DFT results

With MGGAC, we obtain for orthorhombic copper germanium selenide (Imm2, orthorhombic) an average DOS within approximately ±0.4 eV of the Fermi level of 0.138 states/eV per atom.
Calculations on Pd on the Co site (PdCo) in B2 CoGa (1 in every 16 substituted) with PBEsol yield an average DOS within approximately ±0.4 eV of the Fermi level of 0.601 states/eV per atom, a spin polarization ratio near the Fermi energy of 10.03 %, a net spin magnetic moment per cell of 2.499 μ_B and a maximum site-projected spin moment of 0.207 μ_B.
Calculations on HfRh3Ge2 (P63/mmc) with r²SCAN+D3(BJ) yield an average DOS within approximately ±0.4 eV of the Fermi level of 0.299 states/eV per atom.
With r2SCAN, we obtain for orthorhombic CoPd<sub>2</sub>Cu<sub>3</sub>Sn<sub>2</sub> (Pmmm, orthorhombic) an average DOS within approximately ±0.4 eV of the Fermi level of 0.565 states/eV per atom.
Calculations on Cd on the Zn site (CdZn) in tetragonal YHfZn<sub>2</sub> (P4/mmm, tetragonal) (1 in every 16 substituted) with r²SCAN+rVV10 yield an average DOS within approximately ±0.4 eV of the Fermi level of 0.621 states/eV per atom.
With r2SCAN, we obtain for a neutral C monovacancy (VC) (next to 3 Si and 1 Sn) in triclinic SnSi<sub>6</sub>C<sub>2</sub>Ge<sub>5</sub> (P1, triclinic) (28-atom supercell) an average DOS within approximately ±0.4 eV of the Fermi level of 0.182 states/eV per atom.
With HSE06, we obtain for a neutral Si-on-Sn antisite (site 4 of 6) in Sn6GeSi3 (P1) (30-atom cell) an average DOS within approximately ±0.4 eV of the Fermi level of 0.077 states/eV per atom.
Calculations on Ta on the Mo site (Ta<sub>Mo</sub>) in triclinic V<sub>2</sub>MoSe<sub>6</sub> (P-1, triclinic) (1 in every 4 substituted) with rev-vdW-DF2 yield an average DOS within approximately ±0.4 eV of the Fermi level of 0.496 states/eV per atom.
Calculations on O substituting for N (site 1 of 2) in Y5TiN6 (C2/m) (1 in 18) with PBEsol yield an average DOS within approximately ±0.4 eV of the Fermi level of 0.193 states/eV per atom.
With PBEsol, we obtain for the (1 1 0) face of orthorhombic gallium (Ga) (Cmcm, orthorhombic) (10.5 Å thick film) an average DOS within approximately ±0.4 eV of the Fermi level of 0.403 states/eV per atom.
With PBEsol, we obtain for a neutral N interstitial defect (N<sub>i</sub>) in cubic CaAuCu<sub>4</sub> (F-43m, cubic) (24-atom supercell) an average DOS within approximately ±0.4 eV of the Fermi level of 0.358 states/eV per atom.
Calculations on Mn on the Ti site (MnTi) (site 2 of 3) in trigonal Ti<sub>3</sub>TaGa<sub>2</sub>N<sub>2</sub> (P3m1, trigonal) (1 in every 12 substituted) with PBEsol yield an average DOS within approximately ±0.4 eV of the Fermi level of 0.470 states/eV per atom, a spin polarization ratio near the Fermi energy of 1.43 %, a net spin magnetic moment per cell of 2.458 μ_B and a maximum site-projected spin moment of 2.357 μ_B.
Calculations on O on the N site (ON) (site 2 of 3) in rhombohedral Hf<sub>3</sub>Zr<sub>4</sub>N<sub>7</sub> (R3, rhombohedral) (1 in every 14 substituted) with r²SCAN+rVV10 yield an average DOS within approximately ±0.4 eV of the Fermi level of 0.316 states/eV per atom.
Calculations on Ir on the Nb site (IrNb) in A15 Nb<sub>3</sub>Au (1 in every 24 substituted) with r²SCAN+SOC yield an average DOS within approximately ±0.4 eV of the Fermi level of 1.049 states/eV per atom.
Calculations on Cu on the Zn site (CuZn) in trigonal Ca<sub>3</sub>Ni<sub>2</sub>Zn<sub>2</sub>Sb<sub>4</sub> (P-3m1, trigonal) (1 in every 6 substituted) with LDA yield an average DOS within approximately ±0.4 eV of the Fermi level of 0.569 states/eV per atom.
Calculations on Mg2VO4 (Fd-3m) with LDA yield an average DOS within approximately ±0.4 eV of the Fermi level of 0.371 states/eV per atom, a spin polarization ratio near the Fermi energy of 99.07 % and a maximum site-projected spin moment of 0.926 μ_B.